Computed values

r2SCAN gives Co13La [Fm-3c] a lowest plasmon energy of 9.48 eV.

r2SCAN predicts that FeIr4Al5 [P4/mmm] has a lowest plasmon energy of 23.54 eV and a hyperbolic spectral bandwidth Δ(ħω) of 0.00 eV.